Simulation summary

[r²SCAN with HSE06 band edges] Al2O3 with a crystalline Au3Ni overlayer, with 4.5 interfacial O atoms per nm² (remark: a learned potential made the glass; doubtful): hole barrier = 1.89 eV
[r²SCAN with HSE06 band edges] crystalline ScVN2 on amorphous HfO2 (remark: a learned potential made the glass; doubtful): hole barrier = 4.29 eV
[r²SCAN with hybrid band edges] GaN channel with an InTaO4 dielectric (remark: a learned potential made the glass): hole barrier = 1.157 eV
[r²SCAN with HSE06 band edges] Al2O3 with a RhRu overlayer (remark: a learned potential made the glass; doubtful): hole barrier = 3.82 eV
[r²SCAN with hybrid band edges] GaN channel with a Nb0.8La0.2O2.3 dielectric (remark: a learned potential made the glass): hole barrier = 1.046 eV
[r²SCAN with HSE06 band edges] Al2O3 with a crystalline Ir overlayer (remark: a learned potential made the glass; doubtful): hole barrier = 3.227 eV
[r²SCAN with HSE06 band edges] ZrO2 with a Rh overlayer (remark: a learned potential made the glass; doubtful): hole barrier = 3.146 eV
[r²SCAN with HSE06 band edges] ZrO2 with a crystalline TiAlC2 overlayer, with 4.5 interfacial O atoms per nm² (remark: a learned potential made the glass; doubtful): hole barrier = 4.197 eV
[r²SCAN with hybrid band edges] Si(001) channel with a Sc2O3 dielectric (remark: a learned potential made the glass; this method failed its lab check): hole barrier = 3.00 eV, photoemission threshold = 2.77 eV
[r²SCAN with HSE06 band edges] HfSiO4 with a crystalline Ni3Ir overlayer (remark: a learned potential made the glass; doubtful): hole barrier = 3.512 eV
[r²SCAN with HSE06 band edges] HfO2 with a crystalline ZrAlC2 overlayer, with 7 interfacial O atoms per nm² (remark: a learned potential made the glass; doubtful): hole barrier = 3.385 eV
[r²SCAN with hybrid band edges] 4H-SiC channel with an Y0.8Ta0.2O1.03N0.44 dielectric (remark: a learned potential made the glass): hole barrier = 1.175 eV
[r²SCAN with HSE06 band edges] ZrO2 with a crystalline Ta3HfN4 overlayer, with 2 interfacial O atoms per nm² (remark: a learned potential made the glass; doubtful): hole barrier = 3.264 eV
[r²SCAN with HSE06 band edges] largely disordered AlZr on amorphous Al2O3 (remark: a learned potential made the glass; doubtful): hole barrier = 4.648 eV
[r²SCAN with HSE06 band edges] Al2O3 with a crystalline NbScC2 overlayer, with 4.5 interfacial O atoms per nm² (remark: a learned potential made the glass; doubtful): hole barrier = 4.60 eV
[r²SCAN with HSE06 band edges] crystalline Hf3ZrC4 on amorphous HfSiO4 with 4.5 O/nm² between them (remark: a learned potential made the glass; doubtful): hole barrier = 4.873 eV